First-principles data

Calculations on SrAg5Se4 in Immm with DFT (PBEsol) yield a lowest zone-center optical phonon frequency (negative if imaginary) of 32.48 cm^-1. With HSE06 hybrid DFT, we obtain for a neutral Eu$_{\mathrm{i}}$ center in monoclinic EuO$_4$P (24-atom supercell) a spin polarization near E$_F$ of 100 % and a net magnetic moment of the simulation cell (spin only) of 33 μ_B. With DFT (PBEsol), we obtain for a neutral Hf$_{\mathrm{Ti}}$ center in Hf$_2$N$_5$Ti$_2$V in R-3m, #166 (40-atom supercell) a density of states within about 0.4 eV of the Fermi energy of 0.417 states/eV per atom. Calculations on the (001) surface of Ba$_2$Bi$_2$Sn in Immm, #71 (15.3-Å-thick slab) with mBEEF yield a density of states within about 0.2 eV of the Fermi energy of 0.615 states/eV per atom. With HSE06 hybrid DFT, we obtain for the (100) surface of Ag2HgSiSe4 in I-42m (14.6 Å film) an ionization potential (IP) of 6.31 eV. Calculations on the (010) surface of MgPt2Si2 in C2/m (3.4 Å film) with MACE-MPA-0 (machine-learned potential) yield a specific surface energy of 1.68 J/m2. With PBEsol+DMFT, we obtain for the (100) surface of HfVGa in P4/nmm (3.7 Å film) a largest persistent d-electron local moment in the paramagnet of 0.754 μ_B, a largest instantaneous d-shell moment m$_{inst}$ of 2.098 μ_B and a quasiparticle mass enhancement factor m*/m$_b$ of 1.349. Calculations on an ultrathin sheet of 1T-PdSe$_2$ (layer count 1) with r²SCAN+D3(BJ) yield an ionization potential (IP) of 5.68 eV. Calculations on Ti3MoCo2Si2Ge in Pm with r²SCAN+rVV10 yield a V/N of 13.6 Å³ per atom. With HSE06 hybrid DFT, we obtain for the (11-20) surface of Ti4GaC2As in P-6m2 (6.2 Å film) a density of states within about 0.2 eV of the Fermi energy of 0.366 states/eV per atom. Calculations on a (11-20)-oriented film of AlCV$_2$ (thickness ≈ 7 Å, indices referred to the ordered cell, Si substituted for the outermost Al) with DFT (PBEsol) yield a WF of 3.86 eV. With r²SCAN+rVV10, we obtain for a neutral Sc vacancy (site 3 of 5) in Sc7AlN8 in P2/m (32-atom cell) (remark: doubtful: the moment doesn't fit the electron count, so bands are partly filled on this k-mesh) a net magnetic moment of the simulation cell (spin only) of 2.518 μ_B and a highest spin magnetic moment among all atomic sites of 0.378 μ_B. Calculations on a Ni$_{\mathrm{Rh}}$ center (site 2 of 2) in InRh$_3$ in I4/mmm, #139 (16.7% Ni substitution) with N12 yield a density of states within about 0.4 eV of the Fermi energy of 1.136 states/eV per atom, a spin polarization near E$_F$ of 0.18 %, a net magnetic moment of the simulation cell (spin only) of 0.587 μ_B and a highest spin magnetic moment among all atomic sites of 0.164 μ_B. With HSE12s, we obtain for the (100) surface of Co$_4$Ge$_4$Sn$_2$Y in I-42m, #121 (9.8-Å-thick slab) (remark: doubtful: it includes the strain energy of another functional's geometry) a specific surface energy of 1.61 J/m2. With optB86b-vdW, we obtain for Zr2TaGe6 in C222 a density of states within about 0.4 eV of the Fermi energy of 0.337 states/eV per atom. Calculations on a neutral Ta vacancy in Ta3V3Rh2 in R32 (32-atom cell) with r²SCAN+SOC yield a density of states within about 0.4 eV of the Fermi energy of 0.878 states/eV per atom.